DFT results

Crystal, Case, Method, Remark, "Average length of the S–host bonds in the third atomic layer, in the trough between dimer rows [Å]", Mean bond length of S to its host neighbors in the fourth layer below a dimer row [Å]
clean Ge(001)-2×1 with −3.0% in-plane biaxial strain, "neutral S atom on Ge's site, slab model with a 1.20 nm² lateral cell", r2SCAN+rVV10, includes a rearrangement of the surface; the dopant has lost some of that site's bonds, 2.41, 2.37